Computed values

rhombohedral Cu3S2 [R-3m]; r2SCAN meta-GGA; K0 93 GPa
cubic LiAgAl6 [Fm-3m]; r2SCAN meta-GGA; K0 83 GPa